Simulation summary

compound; symmetry; case; method; frequency below which heat is carried (50%) [cm-1]; frequency below which heat is carried (90%) [cm-1]
trigonal RbGaPH; P3m1, No. 156; evaluated at temperature T = 300 K; r2SCAN; 50; 136
trigonal ordered Cd0.2Zn0.8Te; P3m1, No. 156; evaluated at temperature T = 300 K; r²SCAN+rVV10; 32; 79
hexagonal Ba3BiN; P63/mmc, No. 194; evaluated at temperature T = 300 K; r²SCAN+rVV10; 38; 245
orthorhombic SrSnS3; Pnma, No. 62; evaluated at temperature T = 600 K; r2SCAN; 46; 134
monoclinic CaMg2Ga2N4; Cm, No. 8; evaluated at temperature T = 300 K; r2SCAN; 82; 230
Zn2Mn(PO4)2; P21/c; at 600 K; r²SCAN+U; 52; 225
orthorhombic Sr3Te2Se; Immm, No. 71; evaluated at temperature T = 600 K; r²SCAN+rVV10; 50; 94
Sr2TeSe; R-3m; at 600 K; r²SCAN+rVV10; 61; 111
trigonal YGaTeO6; P-31c, No. 163; evaluated at temperature T = 300 K; r2SCAN; 72; 170
CsBaPS4; Pnma; at 300 K; r²SCAN+rVV10; 27; 88
rhombohedral MgAl2Se2S2; R-3m, No. 166; evaluated at temperature T = 600 K; r²SCAN+rVV10; 74; 127
orthorhombic GdY7O12; I212121, No. 24; evaluated at temperature T = 300 K; r2SCAN; 52; 117